{"formula": "hydroxylated monoclinic ZrO2(-111), with 4.5 bridging OH per nm²", "case": "MoO2Cl2 adsorbed on a full inhibitor layer of butanal (bound by butanal + H* → C4H9O*; 3.0 per nm²), less one molecule per cell,, 1.33 nm² cell, gas at 10 Pa", "xc": "transition-state theory on rev-vdW-DF2//r2SCAN+rVV10", "remark": "not checked against measurements; with estimated vibrations", "log10 of the equilibrium fractional coverage by the intact molecule, ignoring reactions (400 °C)": -1.0}
{"formula": "amorphous HfO2 with 6.7 OH per 100 Å² of surface", "case": "tetrakis(dimethylamido)hafnium adsorbed on a full inhibitor layer of methanethiol (bound by MeSH + OH* → CH3S* + H2O; 3.3 per nm²), less one molecule per cell,, 1.19 nm² supercell, gas pressure 10 Pa", "xc": "transition-state theory on ωB97M-V//r2SCAN+rVV10", "remark": "not checked against measurements; one patch of a glass that a learned potential made; with estimated vibrations", "log10 of the equilibrium fractional coverage by the intact molecule, ignoring reactions (250 °C)": -3.3}
{"formula": "Mo(110) (clean surface)", "case": "bis(cyclopentadienyl)dihydridomolybdenum adsorbed, 1.12 nm² supercell, gas pressure 10 Pa", "xc": "transition-state theory on rev-vdW-DF2//r2SCAN+rVV10", "remark": "this method missed its lab check on desorption; the adsorbed molecule has a nearly broken bond", "log10 of the equilibrium fractional coverage by the intact molecule, ignoring reactions (250 °C)": 0.0}
{"formula": "W(110) (clean surface)", "case": "(cyclopentadienyl)tris(dimethylamido)hafnium adsorbed on a full inhibitor layer of iodoethane (bound by EtI → C2H4* + I* + ½ H2; 2.7 per nm²), 1.48 nm² supercell, gas pressure 10 Pa", "xc": "transition-state theory on optB88-vdW//r2SCAN+rVV10", "remark": "not checked against measurements; with estimated vibrations", "log10 of the equilibrium fractional coverage by the intact molecule, ignoring reactions (250 °C)": -7.3}